Computed values

formula  space group  functional  remark  density of states N(E) averaged over approximately E_F ± 0.2 eV [states/eV per atom]
In3N2As  I-4m2, tetragonal  r2SCAN-L  -  0.163
CoPt3V4  P4/mmm, tetragonal  DFT-PBEsol  -  1.400
Ga2AsTe  P63/mmc, hexagonal  HSE12  doubtful  0.268
PbZnSe2  P4/mmm  optB88-vdW  -  0.311